Compound, System, Method, Remark, Result
CN_ads → C_ads + N_ads on Mo(321) (C precoverage = 9.0 nm⁻²), lateral cell area: 1.11 nm², r2SCAN+rVV10//rev-vdW-DF2, not checked against measurements; the surface itself rearranges; the search may have missed a lower arrangement of the layer; may include a further rebuilding of the surface, reaction energy (each species adsorbed separately) -0.82 eV
elementary step PH2* → PH* + H* on the Al/Cu-terminated θ-CuAl2(101) surface, -, RPBE//rev-vdW-DF2, not checked against measurements, reaction energy (each species adsorbed separately) -0.15 eV
the reaction CCHCHCHCHC* → CCHCHCCHC* + H* on Mo/Si-terminated tetragonal MoSi2(110), -, optB88-vdW//rev-vdW-DF2, not checked against measurements, reaction energy (each species adsorbed separately) 0.16 eV
the reaction SiH2Cl2* → SiH2Cl* + Cl* on Si-terminated Mo3Si(110) precovered with 8.9 Si per nm², 1.35 nm² cell, RPBE//rev-vdW-DF2, not checked against measurements, reaction energy (each species adsorbed separately) -0.56 eV
amorphous InGaZnO4, "reaction Ga-O + H2O → Ga-OH + H-O of one molecule with one Ga-O bond, at one 1.87 Å bond picked as typical, with the attacked Ga bonded to 5 O, and the leaving O to 1 Ga, 2 Zn and 1 In at angles of 103°, 106° and 131° to the bond", r2SCAN+rVV10, this method missed its lab check on reaction energies; a learned potential made the glass; other bonds change too; the search is unsure in glasses with a metal; the attacked bond doesn't fully break, "reaction energy (from the free gas and the empty glass, negative if favourable) 0.06 eV"
otherwise H-terminated Ge(001)-(2×1), "reaction GeH2* → Ge* + H2(g) (elimination from an adsorbed fragment; the group's H leaves with one of its own H atoms) bridging the two atoms of one dimer (Ge and Ge), lateral cell area of 2.56 nm²", HSE06-D3(BJ)//r2SCAN+rVV10 with a ωB97M-V cluster correction, not checked against measurements; the surface rearranged as it relaxed, "reaction energy (to the separated products) 0.72 eV; reaction energy (to the adsorbed products, before desorption) 0.68 eV; desorption energy of the gaseous product 0.04 eV"
dissociation of adsorbed SiFCH3 into adsorbed SiCH3 and F on the Si/Ti-terminated Ti5Si3(0001) surface, -, RPBE//rev-vdW-DF2, not checked against measurements; the program warned about an electronic state, reaction energy (each species adsorbed separately) -0.73 eV
amorphous Nb2O5 network, "reaction Nb-O + NH3 → Nb-NH2 + H-O of one molecule with one Nb-O bond, for one 1.84 Å Nb–O bond chosen for its low-energy transition state, attacked Nb coordinated by 5 O, leaving O by 2 Nb, Nb–O–Nb angle 132°", r2SCAN+rVV10, this method missed its lab check on reaction energies; a learned potential made the glass; other bonds change too; the search is unsure in glasses with a metal, "reaction energy (from the free gas and the empty glass, negative if favourable) -1.24 eV"
clean bixbyite In2O3(111), "ligand transfer O* + POCl3 → O-POCl2* + Cl*, which hands Cl to a top In atom (originally bonded to 5 O), A = 1.78 nm² per surface cell", HSE06-D3(BJ)//r2SCAN+rVV10, not checked against measurements; the ligand ends on another atom, "reaction energy (from the separated reactants to the product) -3.33 eV; reaction energy (from the separated reactants to the product, at the best site found) -3.63 eV"
"F-transfer step from adsorbed Zn(C2H5)F to the Pt(111) surface, Zn(C2H5)F* → Zn(C2H5)* + F*", -, r2SCAN+rVV10//rev-vdW-DF2, this method puts whole depositions too far uphill, reaction energy (each species adsorbed separately) 0.36 eV
elementary step Al(CH3)Cl2* + * → Al(CH3)Cl* + Cl* on NiAl(100) with Al termination, -, optB88-vdW//rev-vdW-DF2, this method puts whole depositions too far uphill, reaction energy (each species adsorbed separately) 0.05 eV
reaction Al(hfac)* → Al* + hfac* on Al/Cu-terminated η2-CuAl(001) (axes b < c < a), hfac: hexafluoroacetylacetonate, RPBE//rev-vdW-DF2, this method puts whole depositions too far uphill, reaction energy (each species adsorbed separately) 0.17 eV
defective α-AlF3(01-12) surface with one AlF3 added as an ad-unit, "ligand transfer F* + TiCl4 → Cl* + TiFCl3, which hands Cl to the added Al atom (originally bonded to 5 F; already with 2 Cl in place of as many F), A = 1.92 nm² per surface cell", r2SCAN+rVV10, not checked against measurements; other bonds change too; the product has a lower form, reaction energy (from the separated reactants to the separated products) 0.93 eV; desorption energy of the gaseous product 2.16 eV
dissociation of adsorbed CH3NCH2 into adsorbed CH3NCH and H on the Co/Si-terminated CoSi2(110) surface, -, rev-vdW-DF2, not checked against measurements, reaction energy (each species adsorbed separately) 0.14 eV
reaction SiH4* + F* → SiH3* + HF* on Si-terminated TaSi2(10-12) precovered with 15.7 F per nm², lateral cell area: 1.53 nm², rev-vdW-DF2, "not checked against measurements; the surface itself rearranges; the layer rearranges into a lower form than its reference; an adsorbed state may be short-lived; it may split as it lands; the layer rearranges into a higher form than its reference, and a lower one may exist; the layer has a lower arrangement that the search missed; the search may have missed a lower arrangement of the layer; may include a further rebuilding of the surface", reaction energy (each species adsorbed separately) 1.53 eV
GaN(0001) with θ(OH) = 0.75 and θ(H2O) = 0.25 per top-layer Ga atom, "reaction O-H* + SiH3(NiPr2) → O-SiH3* + HNiPr2 (first ligand exchange), lateral cell area of 1.05 nm²", ωB97M-V//r2SCAN+rVV10, not checked against measurements; other bonds change too; the polar slab has an unscreened field, "reaction energy (from the separated reactants to the separated products) -0.58 eV; reaction energy (from the separated reactants to the adsorbed products, before desorption) -1.09 eV; desorption energy of the gaseous product 0.51 eV"
"O-transfer step from adsorbed CCO to the Rh(100) surface, CCO* → C2* + O*", -, r2SCAN+rVV10//rev-vdW-DF2, not checked against measurements, reaction energy (each species adsorbed separately) 0.80 eV
elementary step CHC* + O* → C2* + OH* on Ir(100), -, optB88-vdW//rev-vdW-DF2, not checked against measurements, reaction energy (each species adsorbed separately) 0.69 eV
the reaction CH3C(N)NCH2O* + O* → CH3C(N)NCHO* + OH* on Cu(111), -, rev-vdW-DF2, not checked against measurements, reaction energy (each species adsorbed separately) -0.94 eV
reaction ZrBr4* + SiCl3* → ZrBr3* + SiBrCl3* on Si-terminated ZrSi2(021) (axes c < a < b), -, optB88-vdW//rev-vdW-DF2, this method puts whole depositions too far uphill, reaction energy (each species adsorbed separately) 0.96 eV
H2* → 2 H* on silicon-terminated NiSi2(111) precovered with 13.0 silicon atoms per square nanometre, lateral cell area: 1.15 nm², r2SCAN+rVV10//rev-vdW-DF2, not checked against measurements, reaction energy (each species adsorbed separately) -0.67 eV
amorphous TiO2 network, "reaction Ti-O + CH3OH → Ti-OCH3 + H-O of one molecule with one Ti-O bond, scission of a representative 1.95 Å bond, with 6 O around the attacked titanium and 3 Ti around the leaving oxygen, whose other bonds lie 107° and 135° from it", rev-vdW-DF2 on r2SCAN+rVV10 geometries, the same calculation in r2SCAN+rVV10 missed its lab check on reaction energies; a learned potential made the glass; other bonds change too; the search is unsure in glasses with a metal; the attacked bond doesn't fully break, "reaction energy (from the free gas and the empty glass, negative if favourable) 2.73 eV"
4H-SiC(000-1) with a single hydrogen atom chemisorbed on each first-layer C atom, "etch step (*Si)3CH + NF2(g) → (*Si)3C• + NHF2(g) (NF2• taking H), 0.98 nm² slab model", HSE06-D3(BJ)//r2SCAN+rVV10, not checked against measurements; on the hexagonally stacked one of this polytype's two terraces, reaction energy (from the separated reactants to the separated products) 1.14 eV
Si(110) with a monolayer of H (one on each outermost Si atom), "etch step (*Si)(*SiH)2SiH + H(g) → Si-H-Si, with the radical bridging the two atoms whose bond has parted (H• breaking the Si-Si chain bond), 1.25 nm² slab model", rev-vdW-DF2//r2SCAN+rVV10, not checked against measurements, reaction energy (from the separated reactants to the product) -0.58 eV